Simulation summary

gadolinium tungstate (Gd2W3O12) in Pba2 by DFT (r2SCAN) -> Gd 5d orbital occupancy per atom 1.1, centre of gravity of the occupied Gd 5d states with respect to the top of the valence band -2.80 eV, Gd 4f orbital occupancy per atom 7.0, centre of gravity of the occupied Gd 4f states with respect to the top of the valence band -1.97 eV, W 5d orbital occupancy per atom 3.1, centre of gravity of the occupied W 5d states with respect to the top of the valence band -3.46 eV
BiNpCl2F6 in Pmmn by r2SCAN+rVV10 -> Bi 6s orbital occupancy per atom 1.9, centre of gravity of the occupied Bi 6s states with respect to the top of the valence band -8.41 eV, Bi 6p orbital occupancy per atom 1.3, centre of gravity of the occupied Bi 6p states with respect to the top of the valence band -2.97 eV, Np 6d orbital occupancy per atom 1.2, centre of gravity of the occupied Np 6d states with respect to the top of the valence band -4.65 eV
Fe2Ni in P-3m1 by DFT (r2SCAN) -> Fe 3d orbital occupancy per atom 6.7, mean energy of the filled iron 3d states measured from the Fermi level -2.90 eV, Ni 3d orbital occupancy per atom 8.8, mean energy of the filled nickel 3d states measured from the Fermi level -2.37 eV
Rb2PbGeI6 in Fm-3m by r2SCAN+rVV10 -> Rb 4p orbital occupancy per atom 6.0, centre of gravity of the occupied Rb 4p states with respect to the top of the valence band -11.71 eV, Pb 6s orbital occupancy per atom 1.9, centre of gravity of the occupied Pb 6s states with respect to the top of the valence band -7.95 eV, Pb 6p orbital occupancy per atom 1.7, Ge 4s orbital occupancy per atom 1.9
Ba2MgAu in Amm2 by DFT (r2SCAN) -> Ba 5p orbital occupancy per atom 6.0, mean energy of the filled barium 5p states measured from the Fermi level -14.49 eV, Au 5d orbital occupancy per atom 9.9, mean energy of the filled gold 5d states measured from the Fermi level -4.56 eV
ScMn5Ga7 in Imm2 by DFT (r2SCAN) -> Ga 4p orbital occupancy per atom 2.3, mean energy of the filled gallium 4p states measured from the Fermi level -3.78 eV
K3LiPb3O8 in R-3m by DFT (r2SCAN) -> O 2p orbital occupancy per atom 5.0, centre of gravity of the occupied O 2p states with respect to the top of the valence band -1.46 eV
CaAgAl in Pnma by DFT (r2SCAN) -> Ag 4d orbital occupancy per atom 9.8, mean energy of the filled silver 4d states measured from the Fermi level -5.50 eV, Al 3p orbital occupancy per atom 2.9, mean energy of the filled aluminum 3p states measured from the Fermi level -2.25 eV
Zr3NiRhPtAl3 in P-6 by DFT (r2SCAN) -> Pt 5d orbital occupancy per atom 8.8, mean energy of the filled platinum 5d states measured from the Fermi level -4.07 eV, Al 3p orbital occupancy per atom 2.4, mean energy of the filled aluminum 3p states measured from the Fermi level -2.96 eV
LaMnF7 in P2_1/c by r2SCAN+U -> La 5d orbital occupancy per atom 0.8, centre of gravity of the occupied La 5d states with respect to the top of the valence band -2.19 eV, La 4f orbital occupancy per atom 0.2, centre of gravity of the occupied La 4f states with respect to the top of the valence band -1.37 eV, Mn 3d orbital occupancy per atom 4.5, centre of gravity of the occupied Mn 3d states with respect to the top of the valence band -3.32 eV
La2MgPd4Ga3 in P-4m2 by DFT (r2SCAN) -> La 5d orbital occupancy per atom 2.0, mean energy of the filled lanthanum 5d states measured from the Fermi level -2.36 eV, La 4f orbital occupancy per atom 0.2, mean energy of the filled lanthanum 4f states measured from the Fermi level -1.89 eV, Pd 4d orbital occupancy per atom 9.3, mean energy of the filled palladium 4d states measured from the Fermi level -3.43 eV
Ba6AsP2Cl3 in C2/m by r2SCAN+rVV10 -> Ba 5p orbital occupancy per atom 6.0, centre of gravity of the occupied Ba 5p states with respect to the top of the valence band -12.80 eV, As 4s orbital occupancy per atom 1.8, centre of gravity of the occupied As 4s states with respect to the top of the valence band -8.24 eV, As 4p orbital occupancy per atom 5.0, centre of gravity of the occupied As 4p states with respect to the top of the valence band -0.29 eV
LiYNpS4 in Imma by r2SCAN+rVV10 -> Y 4d orbital occupancy per atom 1.7, Np 6d orbital occupancy per atom 2.3, Np 5f orbital occupancy per atom 3.9, centre of gravity of the occupied Np 5f states with respect to the top of the valence band -0.69 eV, S 3p orbital occupancy per atom 4.7, centre of gravity of the occupied S 3p states with respect to the top of the valence band -2.00 eV
Ba2Pd2Al in C2/c by DFT (r2SCAN) -> Ba 5p orbital occupancy per atom 6.0, mean energy of the filled barium 5p states measured from the Fermi level -14.01 eV, Pd 4d orbital occupancy per atom 9.5, mean energy of the filled palladium 4d states measured from the Fermi level -3.03 eV, Al 3p orbital occupancy per atom 2.6, mean energy of the filled aluminum 3p states measured from the Fermi level -2.04 eV
NiPt2Se6 in C2/m by r2SCAN+rVV10 -> Ni 3d orbital occupancy per atom 8.6, mean energy of the filled nickel 3d states measured from the Fermi level -3.07 eV, Pt 5d orbital occupancy per atom 8.4, mean energy of the filled platinum 5d states measured from the Fermi level -4.41 eV, Se 4p orbital occupancy per atom 4.3, mean energy of the filled selenium 4p states measured from the Fermi level -3.69 eV
LaPdAlN in P4/nmm by DFT (r2SCAN) -> La 5d orbital occupancy per atom 1.6, mean energy of the filled lanthanum 5d states measured from the Fermi level -2.95 eV, La 4f orbital occupancy per atom 0.2, mean energy of the filled lanthanum 4f states measured from the Fermi level -2.53 eV, Pd 4d orbital occupancy per atom 9.3, mean energy of the filled palladium 4d states measured from the Fermi level -3.59 eV
BaSrZn4 in Immm by DFT (r2SCAN) -> Ba 5p orbital occupancy per atom 6.0, mean energy of the filled barium 5p states measured from the Fermi level -13.85 eV, Zn 3d orbital occupancy per atom 10, mean energy of the filled zinc 3d states measured from the Fermi level -7.36 eV
Ba2Ag4SnGe3 in P-4m2 by DFT (r2SCAN) -> Sn 5p orbital occupancy per atom 3.0, mean energy of the filled tin 5p states measured from the Fermi level -2.55 eV, Ge 4s orbital occupancy per atom 1.7, mean energy of the filled germanium 4s states measured from the Fermi level -8.17 eV, Ge 4p orbital occupancy per atom 3.4, mean energy of the filled germanium 4p states measured from the Fermi level -2.22 eV
NiIr3Ge4 in Pm by DFT (r2SCAN) -> Ni 3d orbital occupancy per atom 8.9, mean energy of the filled nickel 3d states measured from the Fermi level -1.95 eV, Ir 5d orbital occupancy per atom 8.1, mean energy of the filled iridium 5d states measured from the Fermi level -3.04 eV, Ge 4s orbital occupancy per atom 1.4, mean energy of the filled germanium 4s states measured from the Fermi level -9.20 eV
PaUSbN2 in I4mm by DFT (r2SCAN) -> Pa 6d orbital occupancy per atom 2.1, mean energy of the filled protactinium 6d states measured from the Fermi level -4.18 eV, Pa 5f orbital occupancy per atom 1.6, mean energy of the filled protactinium 5f states measured from the Fermi level -2.38 eV, U 6d orbital occupancy per atom 1.9, mean energy of the filled uranium 6d states measured from the Fermi level -3.97 eV
BaIrSn2 in Cmcm by DFT (r2SCAN) -> Ba 5p orbital occupancy per atom 6.0, mean energy of the filled barium 5p states measured from the Fermi level -13.83 eV, Ir 5d orbital occupancy per atom 8.3, mean energy of the filled iridium 5d states measured from the Fermi level -2.39 eV, Sn 5s orbital occupancy per atom 1.5, mean energy of the filled tin 5s states measured from the Fermi level -7.39 eV
Sr3Sn13 in Amm2 by DFT (r2SCAN) -> Sn 5s orbital occupancy per atom 1.7, mean energy of the filled tin 5s states measured from the Fermi level -6.74 eV, Sn 5p orbital occupancy per atom 2.6, mean energy of the filled tin 5p states measured from the Fermi level -2.76 eV
HfRhSn in F-43m by DFT (r2SCAN) -> Sn 5p orbital occupancy per atom 3.0, mean energy of the filled tin 5p states measured from the Fermi level -2.47 eV
MnPdPtZn in I-4m2 by DFT (r2SCAN) -> Zn 3d orbital occupancy per atom 10, mean energy of the filled zinc 3d states measured from the Fermi level -7.59 eV